When Mg4Mn5Te3O18 in P-1 is calculated with r²SCAN+U (remark: the magnetic order is undecided), the maximum local magnetic moment is 4.18 μ_B, the saturation magnetic polarisation J_s is 0.17 T and the energy by which FM order is favored over the best competing order is -9 meV per magnetic atom.
We ran HSE06 on AuSiP in R3m and found that its calculated E_g^dir is 1.65 eV and its bandgap calculated with spin–orbit coupling (SOC) is 1.34 eV.
When the dilute limit of Al doping in monoclinic ScHf₅N₅ in C2/m is calculated with r²SCAN, the dilute heat of solution of Al is 1.92 eV, the solution enthalpy ΔH_sol of Al at the solid solubility limit is 2.60 eV and the Al solute misfit volume ΔV is -5.0 Å³.
We ran RPBE on a (010)-oriented surface of orthorhombic SrIn in Fdd2 and found that its E_ads(H) from RPBE is -0.10 eV, its ΔE_ads(OH) at the RPBE level is -1.50 eV and its RPBE adsorption energy of H relative to that of OH is 1.41 eV.
We ran HSE06 on rhombohedral CaAl₂Sb₂O₇ in R3̄c and found that its calculated energy band gap is 4.4 eV.
When a (110)-oriented surface of cubic Ni₇InSi₁₆ in Fm3̄m (nonmagnetic calculation) is calculated with r²SCAN, the surface energy σ is 0.8 J/m².
We ran the study of doping limits (r²SCAN, against HSE06's band edges) on orthorhombic CsDySiS₄ in P2₁2₁2₁ and found that its n-type pinning energy below the CBM is 0.63 eV.
We ran r²SCAN+rVV10 on a (311)-oriented surface of rock-salt CdTe in Fm3̄m and found that its surface energy σ is 0.5 J/m².
We ran r²SCAN on a (114)-oriented surface of orthorhombic Ba₃Au₄Ga₄ in Immm and found that its WF is 2.9 eV.
When a (013)-oriented surface of orthorhombic Ca₅Rh₁₄B₁₀ in Fmmm is calculated with r²SCAN, the surface energy σ is 1.9 J/m².
We ran DD-r²SCANH with spin-orbit coupling on orthorhombic ZnSnN2 in Pna21 and found that its calculated energy band gap is 1.4 eV.
When a (101̄0)-oriented surface of hexagonal Nb₃Te₄ in P6₃/m is calculated with PBEsol, the surface energy σ is 0.6 J/m².